Computed values

Crystal; Space group; System; Theory; Remark; Result
Ti2Ir6B; Fm-3m; (111) surface; RPBE; -; E_ads(H) from RPBE -0.658 eV
hexagonal Ru4Rh3; P6_3/m; (0001) surface plane; RPBE; -; E_ads(H) from RPBE -0.483 eV
FeB-type TiSi; -; (210) surface plane; RPBE; -; E_ads(H) from RPBE -0.08 eV
monoclinic Pd5B2; C2/c; (100) surface plane; RPBE; -; E_ads(H) from RPBE 0.05 eV
orthorhombic NbNiAs; Pnma; (210) surface plane; RPBE; -; "E_ads(H) from RPBE -0.59 eV; adsorption energy of OH calculated with the RPBE functional -0.862 eV; RPBE adsorption energy of H relative to that of OH 0.27 eV"
orthorhombic Co3B; Pnma; (110) surface plane; RPBE; -; E_ads(H) from RPBE -0.52 eV
rhombohedral Li2SrZn; R3m; (0001) surface plane; RPBE; relaxed again to a volume 8% larger than its try's; "E_ads(H) from RPBE -0.369 eV; adsorption energy of CO calculated with the RPBE functional -0.64 eV; RPBE adsorption energy of H relative to that of CO 0.27 eV"
triclinic Li3Cu8; P-1; -; RPBE; relaxed again to a volume 9% larger than its try's; E_ads(H) from RPBE -0.33 eV
tetragonal HfTa2N; P4/nmm; (001) surface plane; RPBE; -; "E_ads(H) from RPBE 0.17 eV; E_ads(N) from RPBE 0.45 eV; RPBE adsorption energy difference E_ads(H) − E_ads(N) -0.28 eV"
orthorhombic HoPtSi; Pnma; (101) surface plane; RPBE; -; "E_ads(H) from RPBE -0.42 eV; E_ads(S) from RPBE -1.96 eV; RPBE adsorption energy difference E_ads(H) − E_ads(S) 1.54 eV"
FeNi4; I4/m; (121) surface; RPBE; -; "E_ads(H) from RPBE -0.43 eV; adsorption energy of OH calculated with the RPBE functional -0.07 eV; RPBE adsorption energy of H relative to that of OH -0.36 eV"
orthorhombic CaYMg6; Amm2; (011) surface plane; RPBE; -; E_ads(H) from RPBE -0.42 eV
orthorhombic CaTi2N3; Immm; (010) surface plane; RPBE; -; "E_ads(H) from RPBE -0.17 eV; adsorption energy of OH calculated with the RPBE functional -1.158 eV; RPBE adsorption energy of H relative to that of OH 0.99 eV"
orthorhombic LuNiGe2; Immm; (105) surface plane; RPBE; -; E_ads(H) from RPBE -0.04 eV
Heusler Co2TiAl; Fm-3m; (110) surface plane; RPBE; -; E_ads(H) from RPBE -0.80 eV
MoOsBe4; F-43m; (111) surface; RPBE; -; "E_ads(H) from RPBE -0.58 eV; E_ads(S) from RPBE -1.86 eV; RPBE adsorption energy difference E_ads(H) − E_ads(S) 1.28 eV"
BaIrO3; C2/c; (010) surface; RPBE; -; "E_ads(H) from RPBE -0.94 eV; adsorption energy of CH3 calculated with the RPBE functional 0.44 eV; RPBE adsorption energy of H relative to that of CH3 -1.38 eV"
orthorhombic TmCoC2; Amm2; (100) surface plane; RPBE; -; "E_ads(H) from RPBE -0.60 eV; adsorption energy of NH2 calculated with the RPBE functional -1.49 eV; RPBE adsorption energy of H relative to that of NH2 0.89 eV"
cubic Nd3ZnN; Pm-3m; (100) surface plane; RPBE; -; E_ads(H) from RPBE -0.68 eV
monoclinic Zr2NiGe2; C2/m; (20-1) surface plane; RPBE; -; "E_ads(H) from RPBE -0.152 eV; adsorption energy of CO calculated with the RPBE functional -1.48 eV; RPBE adsorption energy of H relative to that of CO 1.33 eV"
hexagonal Mn3N; P6_322; (11-21) surface plane; RPBE; -; "E_ads(H) from RPBE -0.47 eV; E_ads(N) from RPBE -1.50 eV; RPBE adsorption energy difference E_ads(H) − E_ads(N) 1.03 eV"
monoclinic Sc3Bi2Te; C2/m; -; RPBE; -; "E_ads(H) from RPBE 0.31 eV; adsorption energy of OH calculated with the RPBE functional -1.15 eV; RPBE adsorption energy of H relative to that of OH 1.46 eV"
monoclinic CoNi3Ge4; P2_1/m; (012) surface plane; RPBE; -; E_ads(H) from RPBE -0.09 eV
TiAuGa2; P4/mmm; (111) surface; RPBE; -; E_ads(H) from RPBE -0.014 eV